Calculated properties

Calculations on HfTiGe2 (Pmma) (-2.4% uniaxial strain along [001]) with GGA-PBEsol yield a largest Ti–ligand distance in the first coordination shell of 3.045 Å and an average transverse strain of 0.631 %.
With GGA-PBEsol, we obtain for monoclinic ordered Zr0.25Ti0.75O2 (Cm) ((010)-plane biaxial strain: +1.5%) a largest Ti–ligand distance in the first coordination shell of 2.116 Å and a strain perpendicular to the (010) plane of -1.220 %.
Calculations on orthorhombic TiGeO4 (Cmmm) ((001)-plane biaxial strain: +1.6%) with GGA-PBE yield a largest Ti–ligand distance in the first coordination shell of 2.055 Å and a strain perpendicular to the (001) plane of -0.854 %.
Calculations on C54 titanium disilicide (Fddd) ((001)-plane biaxial strain: +2.25%) with GGA-PBE yield a largest Ti–ligand distance in the first coordination shell of 2.839 Å and a strain perpendicular to the (001) plane of -0.700 %.
Calculations on TiNbTa2Si8 (C222) with GGA-PBE yield a largest Ti–ligand distance in the first coordination shell of 3.249 Å.
Calculations on monoclinic NbTi3O8 (C2/m) ((001)-plane biaxial strain: -2%) with GGA-PBEsol yield a largest Ti–ligand distance in the first coordination shell of 1.995 Å and a strain perpendicular to the (001) plane of 2.496 %.
With GGA-PBE, we obtain for monoclinic ordered Hf0.25Ti0.75O2 (C2/m) (uniaxial [001] strain of +0.75%) a largest Ti–ligand distance in the first coordination shell of 2.047 Å and an average transverse strain of -0.270 %.
Calculations on monoclinic Ti6TaVC4 (Cm) (under 3 GPa) with GGA-PBE yield a largest Ti–ligand distance in the first coordination shell of 2.122 Å and a ΔV/V_0 of -1.904 %.
With DFT-LDA, we obtain for monoclinic Ti3Cr3S (Cm) ((010)-plane biaxial strain: +1.6%) a largest Ti–ligand distance in the first coordination shell of 3.112 Å and a strain perpendicular to the (010) plane of -1.372 %.
With GGA-PBEsol, we obtain for Ti3SiSe8 (C2/m) (-2.4% biaxial strain in the (100) plane) a largest Ti–ligand distance in the first coordination shell of 2.547 Å and a strain perpendicular to the (100) plane of 2.357 %.
Calculations on orthorhombic Ti2HfCN2 (Immm) with GGA-PBE yield a largest Ti–ligand distance in the first coordination shell of 2.218 Å.
Calculations on HfTiSi4 (Amm2) with GGA-PBE yield a largest Ti–ligand distance in the first coordination shell of 2.803 Å.
Calculations on orthorhombic WTi3Si4 (Pmm2) with GGA-PBE yield a largest Ti–ligand distance in the first coordination shell of 3.011 Å.
Calculations on FeB-type TiSi (Pnma) with GGA-PBE yield a largest Ti–ligand distance in the first coordination shell of 2.771 Å.
Calculations on titanium dioxide-II (uniaxial [001] strain of -0.8%) with GGA-PBE yield a largest Ti–ligand distance in the first coordination shell of 2.130 Å and an average transverse strain of 0.268 %.
With r²SCAN, we obtain for TiWAl6 (C2/m) (+1.5% uniaxial strain along [010]) a largest Ti–ligand distance in the first coordination shell of 2.834 Å and an average transverse strain of -0.377 %.
With GGA-PBE, we obtain for orthorhombic ZrTi2Zn2Sn2 (Fmmm) ((010)-plane biaxial strain: -2%) a largest Ti–ligand distance in the first coordination shell of 2.843 Å and a strain perpendicular to the (010) plane of 0.930 %.
Calculations on orthorhombic La2TiO5 ((010)-plane biaxial strain: +1%) with r²SCAN yield a largest Ti–ligand distance in the first coordination shell of 2.017 Å and a strain perpendicular to the (010) plane of -0.841 %.
Calculations on monoclinic ordered Zr0.5Ti0.5Se2 (P2/m) ((100)-plane biaxial strain: -0.75%) with r²SCAN+D3(BJ) yield a largest Ti–ligand distance in the first coordination shell of 2.570 Å and a strain perpendicular to the (100) plane of 0.402 %.
Calculations on orthorhombic TiPtSi (Pnma) with GGA-PBEsol yield a largest Ti–ligand distance in the first coordination shell of 3.336 Å.
With GGA-PBE, we obtain for monoclinic WTiO4 (C2/m) ((001)-plane biaxial strain: -1%) a largest Ti–ligand distance in the first coordination shell of 1.974 Å and a strain perpendicular to the (001) plane of 0.546 %.
With r²SCAN, we obtain for orthorhombic TaTi3Si4 (Pmmm) ((001)-plane biaxial strain: -0.8%) a largest Ti–ligand distance in the first coordination shell of 2.912 Å and a strain perpendicular to the (001) plane of 0.752 %.
With GGA-PBE, we obtain for orthorhombic TiVO4 (Cmmm) (uniaxial [001] strain of +1.5%) a largest Ti–ligand distance in the first coordination shell of 2.012 Å and an average transverse strain of -0.511 %.
Calculations on TiPtSi2 (Pmn21) with GGA-PBE yield a largest Ti–ligand distance in the first coordination shell of 3.145 Å.
With GGA-PBEsol, we obtain for orthorhombic TiNbSi4 (Amm2) (uniaxial [001] strain of +3%) a largest Ti–ligand distance in the first coordination shell of 2.825 Å and an average transverse strain of -0.583 %.
Calculations on orthorhombic strontium titanate (Imma) (uniaxial [100] strain of -0.5%) with GGA-PBEsol yield a largest Ti–ligand distance in the first coordination shell of 1.955 Å and an average transverse strain of 0.121 %.
With GGA-PBE, we obtain for BaSrHfTiO6 (Pmmm) (+0.75% uniaxial strain along [001]) a largest Ti–ligand distance in the first coordination shell of 2.051 Å and an average transverse strain of -0.180 %.
With GGA-PBEsol, we obtain for orthorhombic TiTaC (Imma) a largest Ti–ligand distance in the first coordination shell of 2.130 Å.
Calculations on monoclinic Ti8CN3 (P2/m) (under 3 GPa) with r²SCAN yield a largest Ti–ligand distance in the first coordination shell of 2.090 Å and a ΔV/V_0 of -1.389 %.
Calculations on Ti3CoPd2Ge3 (Amm2) (-2% uniaxial strain along [001]) with GGA-PBE yield a largest Ti–ligand distance in the first coordination shell of 3.091 Å and an average transverse strain of 0.725 %.
Calculations on TiSi2O6 (C2) (+1.5% biaxial strain in the (001) plane) with GGA-PBE yield a largest Ti–ligand distance in the first coordination shell of 1.818 Å and a strain perpendicular to the (001) plane of -0.583 %.
With GGA-PBE, we obtain for orthorhombic lithium orthotitanate (Cmcm) (uniaxial [001] strain of -0.5%) a largest Ti–ligand distance in the first coordination shell of 1.840 Å and an average transverse strain of 0.147 %.